DFT results

Task: estimate the r2SCAN result for orthorhombic Gd<sub>2</sub>GaSbO<sub>7</sub> (space group Imma, no. 74).
Answer: formation energy per atom -2.76 eV atom⁻¹

Q: What does an index that was given by hand give for rhombohedral ScHfN<sub>2</sub> (space group R-3m, no. 166) (gap: HSE06) (remark: with an index that was given by hand)?
A: The mask ΔBF between two pitches is 10.5 nm, the absorber thickness for OD = 3 at λ = 193 nm is 81 nm, the dense-line contrast of the mask is 100 %, the film refractive index at 193 nm is 4.10 and the thin-film extinction coefficient (k) at λ = 193 nm is 1.19.

In the lab, CaBPO5 (P3121) shows a density of 3.15 g/cm³ (trigonal, X-ray density).
Task: estimate the r2SCAN result for trigonal calcium borophosphate (space group P3<sub>1</sub>21, no. 152).
Answer: mass density 3.16 g cm⁻³, signed distance to the hull of all other phases (positive above) -7 meV atom⁻¹ and cohesive energy per atom 6.10 eV atom⁻¹

Q: What does Boltzmann equation in r2SCAN give for RhSbAs (space group P21/c)?
A: The off-diagonal fraction κ<sub>OD</sub>/κ<sub>L</sub> at 300 K (BTE, r2SCAN) is 0.44 %, the highest-to-lowest directional ratio of lattice thermal conductivity κ<sub>l</sub> at 300 K obtained by solving the BTE with r2SCAN force constants is 1.18, the smallest eigenvalue of the κ<sub>L</sub> tensor at 300 K (r2SCAN-BTE) is 18.42 W/mK, the mean ratio of phonon line width to phonon frequency at 300 K (DFT-BTE, r2SCAN) is 0.27 % and the average lattice thermal conductivity at 300 K (r2SCAN) is 20.6 W/mK.

Q: What does r2SCAN give for monoclinic Nd<sub>5</sub>AsS<sub>5</sub> (space group C2/m, no. 12)?
A: The formation energy per atom is -2.24 eV atom⁻¹.

When Bi2WO6 (Pca21) is measured, the density is 9.5 g/cm³.
Q: What does r2SCAN give for orthorhombic bismuth tungsten oxide (space group Aea2, no. 41)?
A: The mass density is 9.24 g cm⁻³, the signed distance to the hull of all other phases (positive above) is -44 meV atom⁻¹ and the cohesive energy per atom is 5.11 eV atom⁻¹.

Task: estimate the HSE06 result for rhombohedral MgWF<sub>6</sub> (space group R-3, no. 148).
Answer: theoretical direct gap E<sub>g</sub>^dir 2.18 eV

Q: What does G0W0 from r2SCAN, with spin-orbit coupling where it matters, at 300 K give for rhombohedral NaInSe<sub>2</sub> (space group R-3m, no. 166)?
A: The valence-band density of states mass from G₀W₀ is 1.31 mₑ.